Computed values

AgLu<sub>2</sub>CuTe<sub>4</sub> (R3m) by HSE06 → calculated lowest direct bandgap 2.04 eV, density ρ 7.14 g cm⁻³, energy relative to competing phases 3 meV atom⁻¹
LuCuTe<sub>2</sub> (R3m) by HSE06 → calculated lowest direct bandgap 2.00 eV
monoclinic CrS by HSE06 → calculated lowest direct bandgap 2.11 eV, density ρ 4.01 g cm⁻³ [measured: density 4.09 g/cm³ (monoclinic, theoretical density)]
Cs<sub>3</sub>LuCl<sub>6</sub> (Fm-3m) by r2SCAN0 → calculated lowest direct bandgap 7.23 eV, density ρ 3.32 g cm⁻³